Computed values

At the DFT-r2SCAN level, monoclinic ZnMgO$_{2}$ [No. 12] shows a shortest interatomic distance of 2.100 Å. At the DFT-PBE level, monoclinic Zn$_{2}$CdMgO$_{4}$ [No. 8] shows a shortest interatomic distance of 1.968 Å. At the DFT-PBE level, monoclinic Re$_{2}$SiGe [No. 4] shows a shortest interatomic distance of 2.418 Å. According to DFT-PBE, monoclinic Mn$_{5}$CaS$_{6}$ [No. 12] (remark: not the ground state) has a shortest interatomic distance of 2.527 Å. At the DFT-PBEsol level, monoclinic GeSi$_{3}$C$_{3}$Sn [No. 8] shows a shortest interatomic distance of 1.913 Å. At the DFT (LDA) level, monoclinic VTaF [No. 8] shows a shortest interatomic distance of 2.031 Å. At the DFT-PBEsol level, monoclinic NbTaC$_{2}$ [No. 12] shows a shortest interatomic distance of 2.202 Å. According to DFT-PBEsol, monoclinic W$_{3}$GeSi$_{5}$ [No. 5] has a shortest interatomic distance of 2.548 Å. According to DFT-PBEsol, monoclinic Zr$_{5}$CN$_{4}$ [No. 12] has a shortest interatomic distance of 2.264 Å. At the DFT-PBEsol level, Hg2SSe [Cm] shows a shortest interatomic distance of 2.556 Å. According to DFT-PBEsol, Cd4SSeTe2 [Cm, monoclinic] has a shortest interatomic distance of 2.521 Å. At the DFT-PBE level, monoclinic CuAgF$_{4}$ [No. 14] shows a shortest interatomic distance of 1.859 Å. According to DFT-PBE, monoclinic TaAlO$_{4}$ [No. 12] has a shortest interatomic distance of 1.812 Å. According to DFT-r2SCAN, monoclinic Cd$_{4}$PbS$_{5}$ [No. 12] has a shortest interatomic distance of 2.674 Å. At the DFT-PBEsol level, monoclinic SnHfO$_{4}$ [No. 11] shows a shortest interatomic distance of 2.021 Å. According to DFT-PBE, monoclinic TaLaBa$_{2}$O$_{6}$ [No. 12] has a shortest interatomic distance of 2.022 Å.